Computed values

MgAl2TeSe3 (P1) / r2SCAN+rVV10 / principal EFG component V_zz at the Mg site: 0.57 ×10²¹ V/m² / quadrupole asymmetry parameter for magnesium: 0.78 / magnitude of C_Q(Mg): 2.72 MHz / highest nuclear quadrupole resonance frequency of magnesium: 0.746 MHz / principal EFG component V_zz at the Te site: -22.9 ×10²¹ V/m² / quadrupole asymmetry parameter for tellurium: 0.78
CsNdSnS4 (P21/m) / r2SCAN+rVV10 / conduction-band density-of-states effective mass: 1.7 mₑ / effective density of states in the conduction band at 300 K: 5.3e+19 cm⁻³ / E_CB2 − E_CB1: 0.32 eV / hole eff. mass: 1.1 mₑ / m_h* (DOS): 3.1 mₑ / 300 K effective density of valence-band states N_V: 1.4e+20 cm⁻³
NaTl2InCl6 (P21/c) / r2SCAN+rVV10 / principal EFG component V_zz at the In site: -0.40 ×10²¹ V/m² / quadrupole asymmetry parameter for indium: 0.84 / magnitude of C_Q(In): 7.42 MHz / highest nuclear quadrupole resonance frequency of indium: 1.16 MHz
K3H2I3 (C2/m) / r2SCAN+rVV10 / enthalpy of formation: -1.23 eV per atom
ZrZnAl (P63/mmc) / r²SCAN / unscreened free-electron (Drude) plasma energy: 4.08 eV / minimum principal-axis bare plasma energy ħω_p,min: 2.87 eV / lowest-energy plasmon: 15.86 eV / solar absorptance at zero transmittance: 49 % / visible transmittance T_vis at a film thickness of 10 nm: 28 % / bandwidth of hyperbolic dispersion: 0.00 eV
FeCo3Al2 (P4/mmm) / r²SCAN / per-atom electron population of the occupied Fe(3d) states: 6.6 / centroid of the occupied Fe 3d PDOS (E_F = 0): -3.35 eV / per-atom electron population of the occupied Co(3d) states: 8.0 / centroid of the occupied Co 3d PDOS (E_F = 0): -2.15 eV / per-atom electron population of the occupied Al(3p) states: 2.4 / centroid of the occupied Al 3p PDOS (E_F = 0): -4.27 eV
HfZr2FeRh2Al3 (Amm2) / r²SCAN / slope of ln(magnetic moment) vs. ln(volume): 2.36 / bulk modulus −V(∂P/∂V): 145 GPa
ScZrZn6 (P-6m2) / r²SCAN / Sc 3d PDOS at E_F (states/eV/Sc atom): 0.84 / Zr 4d PDOS at E_F (states/eV/Zr atom): 0.92 / Zn 3d PDOS at E_F (states/eV/Zn atom): 0.011
CsSrCuF6 (Imma) / r²SCAN / energy above the ground-state hull: 9 meV per atom / cohesive energy per atom: 4.17 eV per atom / mass per unit volume: 4.29 g/cm³
U2H2I3Br (P3m1) / r2SCAN+rVV10 / enthalpy of formation: -1.12 eV per atom
sodium tetrafluoroaurate (I4/mcm) / r2SCAN shifted to the HSE06 gap / ordinary refractive index at 589 nm: 1.61 / refractive index along the c axis at 589 nm: 1.73
BaAl2Te4 (I4/m) / r2SCAN+rVV10 / magnitude of C_Q(Al): 0.059 MHz / highest nuclear quadrupole resonance frequency of aluminum: 0.018 MHz / principal EFG component V_zz at the Te site: -23.5 ×10²¹ V/m² / quadrupole asymmetry parameter for tellurium: 0.06
FrSn2Cl5 (I4/mcm) / r2SCAN+rVV10 / mean Bader effective charge Q_B of Fr: 0.89 e / mean Bader effective charge Q_B of Sn: 1.32 e / mean Bader effective charge Q_B of Cl: -0.71 e
Cs3Y3PuO8 (R-3m) / r²SCAN / average electron effective mass: 4.60 mₑ
Pb4IF7 (Cmcm) / r²SCAN / principal EFG component V_zz at the I site: 0.45 ×10²¹ V/m² / quadrupole asymmetry parameter for iodine: 1 / magnitude of C_Q(I): 7.46 MHz / highest nuclear quadrupole resonance frequency of iodine: 1.97 MHz
Ca2YScTe4 (P2/m) / r2SCAN+rVV10 / second-order elastic constant C11: 95.2 GPa / second-order elastic constant C12: 26.5 GPa / second-order elastic constant C13: 39.5 GPa / second-order elastic constant C22: 94.8 GPa / second-order elastic constant C23: 39.5 GPa / second-order elastic constant C33: 82.7 GPa